DFT-PBEsol gives cubic Ti<sub>2</sub>AlO<sub>4</sub> [Fd-3m, no. 227] (at 12 GPa) a length of lattice vector a of 8.137 Å, a mass per unit volume of 4.604 g/cm^3, a mean nearest-neighbour (NN) spacing of 1.825 Å, a minimum first-shell distance around Al of 1.736 Å, a first-shell Al bond distance (max.) of 1.736 Å and a ΔV/V<sub>0</sub> of -4.719 %.